Simulation summary

DFT-PBEsol run on SnSi2GeO8 [P1] finished: Voigt–Reuss–Hill shear modulus = 21.28 GPa, aggregate Young's modulus Y (VRH) = 40.68 GPa, maximum zone-centre vibrational frequency of the computational cell = 1127 cm⁻¹, energy of mixing ΔE_mix (reference states: SnSi3O8 and SnGe3O8, both in space group C2) = 2.791 meV per atom
MACE-MPA-0 (machine-learned potential) run on LiGeNO [Pca21] finished: volume per atom = 11 Å³ per atom